{"compound": "otherwise H-covered Si(110)", "system": "reaction GeH4(g) → GeH3* + H* (dissociative adsorption) at two top atoms that face each other across a trough (bare Si and bare Si), 1.25 nm² cell", "method": "rev-vdW-DF2//r²SCAN+rVV10", "remark": "r2SCAN+rVV10 missed its lab check on barriers; a barrierless path may exist; the saddle may be that of another motion", "activation energy with respect to the adsorbed reactant [eV]": 0.01, "ΔE‡ measured from the infinitely separated reactants [eV]": -0.27, "reverse activation energy [eV]": 2.20, "overall energy barrier (largest rise from any state to a later one) [eV]": 0.01}